First-principles data

Calculations on a C atom (in C5H15N2Si; bonded to 3 H and N; one of 4 alike) of the adsorbed product of the step O-H* + SiMe2(NMe2)2 → O-SiMe(NMe2)2* + CH4 on α-cristobalite SiO2(101) with 4.9 single silanols per nm² (coverage 0.61 per nm²) with PBEsol ΔSCF on r2SCAN+rVV10 geometries (remark: not checked against measurements; the product may have lower forms) yield a C 1s binding energy shift relative to C bonded to 3 H and one N in gas-phase SiMe2(NMe2)2 of 0.03 eV. Calculations on a C atom (bonded to O and 2 C; one of 2 alike) of intact adsorbed acetylacetone (enol) on a-HfO$_2$ with F coverage of 6.7 nm⁻² (adsorbate coverage of 0.84 per nm²) with PBEsol ΔSCF on r2SCAN+rVV10 geometries (remark: not checked against measurements; one small patch, and a learned potential made the glass; the surface is metastable, as it has a lower form; less sure, as electrons probably drifted into a level that the hole pulls down) yield a ΔE$_B$(C 1s) relative to C bonded to O and 2 C in the free Hacac molecule, C–O 1.25 Å, C–C 1.43–1.50 Å of 0.62 eV. With HSE06 ΔSCF on r2SCAN+rVV10 geometries, we obtain for a C atom (in C6H16HfN2; bonded to 3 H and N; one of 2 alike) of the adsorbed product of the step O-H* + O-Hf(NEtMe)3* → (O)2Hf(NEtMe)2* + HNEtMe (earlier: Hf(NEtMe)4 binds at O-H and loses NEtMe as HNEtMe) on hydroxylated α-Al2O3(0001), with 15.3 bridging OH per nm² (coverage 0.73 per nm²) (remark: not checked against measurements; the product may have lower forms) a C 1s core-level shift (CLS) vs. C bonded to 3 H and N in gas-phase TEMAH, averaged over 4 such atoms of -1.14 eV. Calculations on a C atom (bonded to 2 H and 2 C; one of 2 alike) of intact adsorbed BuOH on bare Ru(0001) slab (adsorbate coverage of 0.99 per nm²) with PBEsol ΔSCF on r2SCAN+rVV10 geometries (remark: not checked against measurements) yield a core-level C 1s binding-energy shift (relative to C bonded to 2 H and 2 C in gaseous BuOH, a mean over 2 such atoms, after adding the adsorbate-free surface's work function) of -0.81 eV.